Nd2MgGe2 in P4/mbm by r2SCAN meta-GGA => ω_p 2.48 eV, Fermi-surface rms average of v_F 4.16 ×10⁵ m/s, product of electrical resistivity ρ and carrier mean free path λ 35.5 ×10⁻¹⁶ Ω m², minimum plasma energy ħω_p 2.21 eV, largest principal plasma frequency 2.94 eV, resistivity scaling figure of merit ρλ for the best axis 26.1 ×10⁻¹⁶ Ω m²